Calculated properties

With HSE06+D3(BJ)//r²SCAN+rVV10, we obtain for the clean AlN(10-10) surface with an adsorbed Ir_4 cluster (unreacted with the surface) (remark: the same calculation in r2SCAN+rVV10 missed its lab check; a larger cell may hold a lower, longer shape; the flat form isn't level) an energy of the heaped or upright form less the flat-lying form of 0.67 eV. With r²SCAN+rVV10, we obtain for Ru_3 cluster on monolayer WSe<sub>2</sub> (unreacted with the surface) (remark: this method missed its lab check; the flat form isn't level) an energy of the heaped or upright form less the flat-lying form of -0.21 eV. Calculations on Rh_3 on clean monoclinic HfO<sub>2</sub>(-111) (unreacted with the surface) with r²SCAN+rVV10 (remark: this method missed its lab check) yield an energy of the heaped or upright form less the flat-lying form of 0.37 eV. Calculations on Co(0001)-supported Pd6 cluster (unreacted with the surface) with r²SCAN+rVV10 (remark: this method missed its lab check; a larger cell may hold a lower, longer shape) yield an energy of the heaped or upright form less the flat-lying form of 1.68 eV. Calculations on Bi 4-atom cluster on dimerized Si(100)-(2×1) carrying a single H on every dimer atom (unreacted with the surface) with rev-vdW-DF2 (remark: the same calculation in r2SCAN+rVV10 missed its lab check; the flat form isn't level) yield an energy of the heaped or upright form less the flat-lying form of -1.74 eV. Calculations on a 2-atom Co cluster on bare MgO(100) (unreacted with the surface) with r²SCAN+rVV10 (remark: this method missed its lab check) yield an energy of the heaped or upright form less the flat-lying form of 0.26 eV. With PBEsol, we obtain for Ta_4 on ML 1T-HfS<sub>2</sub> (unreacted with the surface) (remark: the same calculation in r2SCAN+rVV10 missed its lab check; rests on an intact structure that is metastable against reacting with the surface; the flat form isn't level) an energy of the heaped or upright form less the flat-lying form of -0.29 eV. With r²SCAN+rVV10, we obtain for W_4 on NH-terminated TiN(111), NH filling every site of the next N layer (unreacted with the surface) (remark: this method missed its lab check; a larger cell may hold a lower, longer shape; rests on an intact structure that is metastable against reacting with the surface; an idealized termination) an energy of the heaped or upright form less the flat-lying form of -4.09 eV. Calculations on Ir6 cluster on defective freestanding 1L-MoS<sub>2</sub>, with 1 of every 16 top-face S atoms missing (unreacted with the surface) with rev-vdW-DF2 (remark: the same calculation in r2SCAN+rVV10 missed its lab check; the flat form isn't level) yield an energy of the heaped or upright form less the flat-lying form of -1.37 eV. With RPBE, we obtain for a 2-atom Au cluster on θ-TaN(0001) with a full layer of NH in the sites of the next N (unreacted with the surface) (remark: the same calculation in r2SCAN+rVV10 missed its lab check; an idealized termination) an energy of the heaped or upright form less the flat-lying form of -0.10 eV. With r²SCAN+rVV10, we obtain for Rh_6/α-MoO<sub>3</sub>(010) (clean surface) (unreacted with the surface) (remark: this method missed its lab check; an atom lies within the surface) an energy of the heaped or upright form less the flat-lying form of 0.13 eV. With PBEsol, we obtain for Cu(100)-supported Al3 cluster (unreacted with the surface) (remark: the same calculation in r2SCAN+rVV10 missed its lab check) an energy of the heaped or upright form less the flat-lying form of 1.54 eV. With r²SCAN+rVV10, we obtain for a 4-atom Ru cluster on α-cristobalite SiO2(101) with 4.9 F per nm² (unreacted with the surface) (remark: this method missed its lab check; rests on an intact structure that is metastable against reacting with the surface; the program warned about an electronic state; the flat form may be barely stable, or a saddle) an energy of the heaped or upright form less the flat-lying form of -0.06 eV. With RPBE, we obtain for Ir(111)-supported Au3 cluster (unreacted with the surface) (remark: the same calculation in r2SCAN+rVV10 missed its lab check) an energy of the heaped or upright form less the flat-lying form of 0.30 eV. With PBEsol, we obtain for Ta(110)-supported Sb4 cluster (unreacted with the surface) (remark: the same calculation in r2SCAN+rVV10 missed its lab check; a much lower form may have been missed) an energy of the heaped or upright form less the flat-lying form of 4.65 eV. With PBEsol, we obtain for Ru(0001)-supported W6 cluster (unreacted with the surface) (remark: the same calculation in r2SCAN+rVV10 missed its lab check; a larger cell may hold a lower, longer shape) an energy of the heaped or upright form less the flat-lying form of 1.08 eV. Calculations on Mo(110)-supported W5 cluster (unreacted with the surface) with RPBE (remark: the same calculation in r2SCAN+rVV10 missed its lab check) yield an energy of the heaped or upright form less the flat-lying form of 1.32 eV. With HSE06+D3(BJ)//r²SCAN+rVV10, we obtain for a 4-atom aluminum cluster supported on hydroxylated α-Al<sub>2</sub>O<sub>3</sub>(0001) bearing 15.3 bridging OH per square nanometre (unreacted with the surface) (remark: the same calculation in r2SCAN+rVV10 missed its lab check; may include a change of the surface itself; the flat form isn't level) an energy of the heaped or upright form less the flat-lying form of -0.91 eV. Calculations on a 6-atom Ir cluster on bare rutile TiO2(110) (unreacted with the surface) with PBEsol (remark: the same calculation in r2SCAN+rVV10 missed its lab check; depends on the slab's thickness) yield an energy of the heaped or upright form less the flat-lying form of -0.61 eV. With PBEsol, we obtain for graphene with an adsorbed Pt_4 cluster (unreacted with the surface) (remark: the same calculation in r2SCAN+rVV10 missed its lab check; the flat form may be barely stable, or a saddle) an energy of the heaped or upright form less the flat-lying form of -1.62 eV. Calculations on W(110)-supported Cu3 cluster (unreacted with the surface) with PBEsol (remark: the same calculation in r2SCAN+rVV10 missed its lab check) yield an energy of the heaped or upright form less the flat-lying form of 1.68 eV. With HSE06+D3(BJ)//r²SCAN+rVV10, we obtain for a 6-atom In cluster on single-layer hexagonal BN (unreacted with the surface) (remark: the same calculation in r2SCAN+rVV10 missed its lab check) an energy of the heaped or upright form less the flat-lying form of -0.09 eV. Calculations on a cluster of 6 Cu atoms on adsorbate-free Ge(100) in the p(2×2) buckled-dimer reconstruction (unreacted with the surface) with HSE06+D3(BJ)//r²SCAN+rVV10 (remark: the same calculation in r2SCAN+rVV10 missed its lab check; an atom lies within the surface) yield an energy of the heaped or upright form less the flat-lying form of -0.16 eV. Calculations on the clean ZrN(100) surface with an adsorbed Cu_5 cluster (unreacted with the surface) with RPBE (remark: the same calculation in r2SCAN+rVV10 missed its lab check; the flat form isn't level) yield an energy of the heaped or upright form less the flat-lying form of 0.01 eV. Calculations on the clean NiAl(110) surface with an adsorbed Co_6 cluster (unreacted with the surface) with r²SCAN+rVV10 (remark: this method missed its lab check) yield an energy of the heaped or upright form less the flat-lying form of 0.22 eV. Calculations on Ti(0001)-supported Ta4 cluster (unreacted with the surface) with RPBE (remark: the same calculation in r2SCAN+rVV10 missed its lab check; the slab's magnetism may be an artefact) yield an energy of the heaped or upright form less the flat-lying form of 1.75 eV.